At the r2SCAN+rVV10 level, the etch step *NiI + *I → NiI2(g) (the Ni is an adatom, and takes I from the terrace) on (111) surface of nickel carrying 1.2 I per nm² on the terrace (in-plane supercell area: 0.83 nm2) shows a Bader charge of the reacting I atom at the transition state of -0.29 e.